Simulation summary

* ordered RbGaBr₂.₅Cl₀.₅ (space group No. 1): DFT (PBEsol) incompressibility 8 GPa
* RuCo2GeSi2 (space group P4mm): DFT (PBEsol) incompressibility 204 GPa